First-principles data

crystal	space group	functional	E$_{f}$ [eV/atom]
HgNiSe$_{2}$ (mercury nickel selenide)	R$\bar{3}$m	r2SCAN+rVV10	-0.25
WMn5Al6Si6	P4mm	DFT-r2SCAN	-0.28
LiBaInP2	I-4m2	HSEsol	-0.88
ScAlB$_{2}$O$_{6}$	R$\bar{3}$	DFT-r2SCAN	-3.12